First-principles data

BEEF-vdW predicts that AuPdZr4 [P4/mmm] has a calculated band gap of 0.00 eV.

r²SCAN gives CsLiTeBr6 [P312] a maximum phonon frequency at Γ (simulation cell) of 250.4 cm-1.

r²SCAN+D3(BJ) predicts that In3TlH4Te4 [P1] has an enthalpy of formation of -0.23 eV per atom.

optB86b-vdW gives MoAs [P-6m2] ([0001] axis strained uniaxially by -2%) a volume of 16.1 Å³ per atom.

PET-OMAD-S (machine-learned potential) predicts that MoWHfTa [F-43m] has an enthalpy of formation of 0.00 eV per atom.

PBEsol predicts that NaLiIn2Te4 [I-4] (+3% shear strain between [001] and [100]) has a calculated minimum vertical band gap of 1.343 eV.

SG4 predicts that In2GaAsSb2 [P3m1] (+0.75% biaxial strain in the (0001) plane) has a lowest optical phonon frequency at Γ (imaginary shown as negative) of 24.49 cm-1.

LDA predicts that Pb2Se3 [R-3m] has a calculated band gap of 0.00 eV.